Computed values

NiPdZn5 in P4/mmm
functional: GGA-PBEsol
volume: 14 Å³/atom

Mg6SnS8 in Fm-3m
functional: PET-MAD-S 1.6 (machine-learned potential)
formation energy: -1.5 eV/atom